Computed values

r2SCAN gives the (1 0 2) face of Ru3NiP2 (Pmc21) a r²SCAN adsorption energy of H2O of -0.77 eV, a r²SCAN adsorption energy of NH3 of -1.20 eV and a r2SCAN adsorption energy difference (H2O minus NH3) of 0.433 eV. r2SCAN gives Cu2Gd (P6/mmm) a magnetization M of 0.00 μB per atom.